DFT results

r²SCAN+U and HSE06 predicts that triclinic NbV2O6 (space group P1) has a highest polar longitudinal frequency of 910 cm-1.
r2SCAN predicts that orthorhombic Na3LiP2O7 (space group C222_1) has a highest polar longitudinal frequency of 1199 cm-1.